Calculated properties

reaction Ir(EtCp)(chd)(g) + 35/2 H2(g) → Ir(s) + 13 CH4(g), chd: 1,3-cyclohexadiene
functional: r2SCAN+rVV10//rev-vdW-DF2
remark: this method missed its lab check, putting depositions too far uphill
reaction energy without zero-point or thermal corrections: -15.90 eV
free energy of reaction, ΔGr, at 200 °C and a partial pressure of 1 bar for each gas: -11.10 eV
free energy of reaction, ΔGr, at 300 °C and a partial pressure of 1 bar for each gas: -10.62 eV
free energy of reaction, ΔGr, at 400 °C and a partial pressure of 1 bar for each gas: -10.09 eV

gas-phase reaction Sb(NHtBu)3 → Sb(NH2)(NHtBu)2 + Me2C=CH2
functional: PBE0-D3(BJ)
remark: not checked against measurements
298 K reaction enthalpy: 66.8 kJ mol⁻¹
entropy change of the reaction at 298 K and 1 bar: 193 J/(mol K)

aqueous [Co(HO2)3(H2O)3]⁻, octahedral, quartet, ligand bound by 3 O, protonated at O ×3; ligand, in any protonation state: peroxide
functional: B3LYP-D4/C-PCM with no outer waters
distance from Co to the nearest O donor atom of the ligand: 1.986 angstrom
longest bond length from Co to the ligand's O: 2.099 Å
minimum Co–O(H2O) bond distance: 2.251 angstrom
longest Co–O(aqua) distance: 2.269 angstrom

the gas-phase reaction Si(CH2tBu)Cl3 → SiCl3 + CH2tBu
functional: a collision-limit estimate on ωB97M-V//PBE0-D3(BJ)
remark: not checked against measurements
upper bound on log10(k∞/s⁻¹) at 200 °C: -22.1
upper bound on log10(k∞/s⁻¹) at 300 °C: -14.7
upper bound on log10(k∞/s⁻¹) at 400 °C: -9.5

2H-WSe2 in P63/mmc, H on Se's site
functional: r2SCAN+rVV10 with HSE06 band edges
remark: this method missed its lab check
maximum stable charge state, q_max: 1 e
lower end of the stable charge-state range: -1 e

Hf substituting for one Sc atom at a depth of 0.2 Å in Al/Sc-terminated Al3Sc(111)
functional: r2SCAN+rVV10 on rescaled rev-vdW-DF2 geometries
remark: the same calculation in rev-vdW-DF2 missed its lab check on pure metals
substitutional energy of Hf at the Sc site (μ_Hf and μ_Sc from the pure solids): 0.08 eV
E_seg (vs. equivalent site 4.9 Å deep, negative when this site is preferred): -0.03 eV

the gas-phase dissociative ionization e⁻ + InF(OH)2 → InF(OH)⁺ + OH + 2 e⁻
functional: B2GP-PLYP-D3(BJ)//ωB97X-D3(BJ)
remark: not checked against measurements
thermodynamic threshold (T = 0 K): 11.80 eV

gas-phase dissociative ionization e⁻ + SiH3CH2SiH2Me → SiH3CHSiH2CH3 + H⁺ + 2 e⁻, parent molecule: 1,3-disilabutane
functional: r2SCAN-D4//ωB97X-D3(BJ)
remark: not checked against measurements
thermodynamic threshold (T = 0 K): 17.59 eV

amorphous In-Ga-Zn oxide (In:Ga:Zn = 1:3:2), Zn atom (bonded to 4 O; 2.54 Å from the defect) at interstitial H (charge -1; as a hydroxyl; nearest metals Ga at 2.4 Å, Zn at 2.5 Å, Zn at 2.5 Å, Zn at 2.7 Å and Ga at 2.7 Å)
functional: HSE06 on r2SCAN geometries
remark: such values missed their lab check; a learned potential made the glass; metals trap two of the electrons, and in HSE06 such forms are almost never as stable as charge +1; includes a lasting rearrangement of the glass
C_Q(⁶⁷Zn): 24.1 MHz

amorphous In-Ga-Zn oxide (In:Ga:Zn = 1:2:1), O atom (bonded to 1 In and 2 Ga; 3.49 Å from the defect) at interstitial H (charge +1; as a hydroxyl; nearest metals Zn at 2.4 Å, Zn at 2.5 Å, Zn at 2.7 Å, Ga at 3.1 Å and Ga at 3.1 Å)
functional: HSE06 on r2SCAN geometries
remark: such values missed their lab check; a learned potential made the glass; the sign means little, as η is near 1
nuclear quadrupole coupling constant C_Q of ¹⁷O: 3.24 MHz

C1 Si1 in P6_3mc, B on C's site at the Si core of the Frank partial of vacancy type, 4H polytype, Burgers vector 1/4[0001], line along ⟨11-20⟩, fault plane (0001), lowest core structure found, one defect per 12.3 Å of line
functional: r²SCAN
dNN(B) at the dislocation core, q = -1: 1.96 angstrom
q_Löwdin(B) at the dislocation core, defect charge q = -1: -1.01 e
lowest-energy site to core center distance (q = -1): 2.8 angstrom
excess Voronoi volume of its most stable site in the clean dislocation core, for charge state -1: 19.3 %

diffusion of the Co self-interstitial along the Σ3 (112)[1-10] symmetric tilt grain boundary in fluorite CoSi2
functional: r²SCAN
remark: not checked against measurements; a path might leave an antisite behind
activation energy for migration along [11-1]: 3.14 eV

adsorbed CH3NCH2 on Al/Ni-terminated NiAl(110)
functional: rev-vdW-DF2
closest C(ads)–Ni(surf) contact: 1.98 angstrom
closest N(ads)–Al(surf) contact: 2.01 angstrom
C–H bond length in the adsorbate: 1.10 angstrom
C–N bond length in the adsorbate: 1.48 angstrom

a-In-Zn-O (cation ratio In:Zn = 5:1), O atom (bonded to 3 In and 1 Zn; 3.61 Å from the defect) at an O vacancy holding two H (charge 0; as two H on metals; the missing O was bonded to 3 In; nearest metals In at 2.0 Å, In at 2.1 Å, In at 2.3 Å, In at 2.8 Å and In at 3.3 Å)
functional: HSE06 on r2SCAN geometries
remark: such values missed their lab check; a learned potential made the glass
nuclear quadrupole coupling constant C_Q of ¹⁷O: -1.04 MHz

amorphous multicomponent oxide with In, Ga and Zn cations in a mole ratio of 5:1:3, O atom (bonded to 4 In; 2.56 Å from the defect) at an O vacancy (charge 0; the missing O was bonded to 2 In and 2 Zn; nearest metals In at 1.4 Å, Zn at 1.8 Å, Zn at 2.6 Å, In at 2.6 Å and Zn at 3.1 Å)
functional: r²SCAN
remark: such values missed their lab check; a learned potential made the glass
nuclear quadrupole coupling constant C_Q of ¹⁷O: 4.64 MHz
ηQ: 0.23

monoclinic HfO2 in P21/c, Sr on Hf's site, with the pure elements as reservoirs
functional: r2SCAN with HSE06 band edges
remark: not checked against measurements
defect formation enthalpy with the Fermi energy at midgap: 4.69 eV
favored charge state for the Fermi level at the gap center: -2 e

rutile SnO2 in P42/mnm, In on Sn's site
functional: DD-RSH-CAM
minimum In–O interatomic distance in charge state +1: 2.01 angstrom
off-centre displacement of the In atom at charge +1: 0.33 angstrom
minimum In–O interatomic distance in charge state 0: 2.08 angstrom
off-centre displacement of the In atom at charge 0: 0.14 angstrom
minimum In–O interatomic distance in charge state -1: 2.14 angstrom
off-centre displacement of the In atom at charge -1: 0.00 angstrom

borophosphosilicate glass (Si28B6P4O75, B:P:Si = 3:2:14), reaction P-O + H2 → P-H + H-O of one molecule with one P-O bond, at one 1.56 Å bond picked as typical, with the attacked P bonded to 4 O, and the leaving O to 1 P and 1 Si at an angle of 143° to the bond
functional: r2SCAN on r2SCAN+rVV10 geometries
remark: barely checked against measurements; the glass is a bond-switching model; other bonds change too; probably about 0.2 eV too low, to judge by coupled cluster on molecules; the highest of 2 saddles; the H passes by way of another atom; a higher saddle may lie on the way
transition-state energy relative to the gas-phase molecule and pristine glass: 2.27 eV
activation energy Ea from the lowest-energy pre-reaction state at the bond: 1.89 eV

gaseous InMe2(NMe2), name: (dimethylamido)dimethylindium
functional: ωB97X-D3(BJ)
Hirshfeld charge on In: 0.60 e
charge per CH3 ligand (Hirshfeld): -0.17 e
net charge on the dimethylamino ligand from Hirshfeld population analysis: -0.25 e

the reaction SiF2CH3* → SiFCH3* + F* on Si-terminated tetragonal WSi2(112)
functional: harmonic transition-state theory on rev-vdW-DF2
remark: this method missed its lab check on barriers; no saddle, as the path falls straight to the products
log10(k1/s⁻¹), forward step, T = 200 °C: 9.2
log10(k1/s⁻¹), forward step, T = 300 °C: 9.7
log10(k1/s⁻¹), forward step, T = 400 °C: 10.1
log10 of the site-normalized backward rate constant in s⁻¹ at unit coverages, 300 °C: 8.4

reaction cod* → cyclo[CCH2CH2CHCHCH2CH2CH]* + H* on Rh(211), cod: 1,5-cyclooctadiene
functional: harmonic transition-state theory on RPBE//rev-vdW-DF2
log10(k1/s⁻¹), forward step, T = 200 °C: 6.9
log10(k1/s⁻¹), forward step, T = 300 °C: 7.8
log10(k1/s⁻¹), forward step, T = 400 °C: 8.5
log10 of the site-normalized backward rate constant in s⁻¹ at unit coverages, 300 °C: 6.6
log10 of the probability of reaction per surface impingement from the gas at 300 °C: -2.2

clean Ge(100)-p(2×2) with buckled dimers, reaction Hf(NMe2)3* → Hf(NMe2)2* + NMe2* (further dissociation; following Hf(NMe2)4 → Hf(NMe2)3* + NMe2*; the grafted Hf is bonded to three Ge of the surface), 1.28 nm² cell
functional: RPBE//r2SCAN+rVV10
remark: not checked against measurements
reaction barrier starting from an intermediate, E_act: 2.36 eV
energy barrier of the reverse step: 0.10 eV

c-Si, tantalum in an interstitial position (Ta(i)), net spin 2 μB at charge +1 and 1 μB at charge 0
functional: r²SCAN
remark: the spin is unsure; such energies were too low in their lab check
vertical emission energy for radiative capture of an electron by the defect in charge state +1: 0.35 eV
vertical defect-to-conduction-band transition energy, initial charge 0: 0.49 eV
Eem^vert (h⁺ capture, initial q = 0): 0.28 eV
E_opt (vertical), hole photoionization to the valence band from charge +1: 0.42 eV

gas-phase addition reaction Ru[C(CH2)3](CO)2 + CH3OH → RuH(CH3O)[C(CH2)3](CO)2, tmm: trimethylenemethane
functional: transition-state theory with Eckart tunneling on PW6B95-D3(BJ)//ωB97X-D3(BJ)
remark: the same calculation in ωB97M-V missed its lab check on rates; may be far slower at low pressure
common logarithm of the high-pressure limiting rate coefficient in cm³ molecule⁻¹ s⁻¹ at 100 °C: -29.2
common logarithm of the high-pressure limiting rate coefficient in cm³ molecule⁻¹ s⁻¹ at 200 °C: -26.2
common logarithm of the high-pressure limiting rate coefficient in cm³ molecule⁻¹ s⁻¹ at 300 °C: -24.1
common logarithm of the high-pressure limiting rate coefficient in cm³ molecule⁻¹ s⁻¹ at 400 °C: -22.7